Computed values

elementary step PtCl₂(CO)₂* → PtCl(CO)₂* + Cl* on the I-precovered (5.7 per nm²) Si-terminated PtSi(011) surface, axes b < a < c, slab cell with a surface area of 1.58 nm²; rev-vdW-DF2 (remark: this method missed its lab check on clean surfaces' barriers; the barrier may be far too high, as the top wasn't joined to the reactant; any barrier to entering the layer is left out; no saddle, as the path falls straight to the products); E_max of the proposed path vs. gas-phase reactant 0.18 eV
reaction Al(C2H5)2(hfac)* → Al(C2H5)2* + hfac* on Al/Cu-terminated θ-CuAl2(101), hfac: hexafluoroacetylacetonate; harmonic transition-state theory on optB88-vdW//rev-vdW-DF2 (remark: the same calculation in rev-vdW-DF2 missed its lab check on barriers; the path may rise further; only an estimate, as no saddle converged); log₁₀ of the forward rate constant kf (s⁻¹) at 200 °C 2.9; log₁₀ of the forward rate constant kf (s⁻¹) at 300 °C 4.7; log₁₀ of the forward rate constant kf (s⁻¹) at 400 °C 5.9; base-10 logarithm of the reactive sticking coefficient at 300 °C 0.0
oxygen-doped GaP (F-43m) with a dopant concentration of 7.7×10²⁰ atoms/cm³ (3.12% of the phosphorus replaced), regularly spaced neutral dopants, constrained to the pristine r2SCAN cell, no SO coupling; TASK on r²SCAN geometries (remark: not checked against measurements); calculated change in Eg with doping (host-like valence edge to host-like conduction edge) 0.123 eV
homogeneous gas-phase conversion of Ir(acac)(CO)₂ and GeH₄ into IrH(CO)₂ and GeH₃OC(CH₃)(CHC(CH₃)(O)) by exchange of ligands, acac: acetylacetonate; ωB97X-D3(BJ); length of the newly formed Ir–H bond in the first product 1.54 Å; Mayer bond order between the newly bonded Ir and H atoms in the first product 0.97; Hirshfeld charge of Ir in the first product -0.01 e; r(Ge–O) for the bond formed in the second product 1.83 Å; Mayer bond order of the new Ge-O bond in the second product 0.93; q_Hirshfeld(Ge) in product 2 0.37 e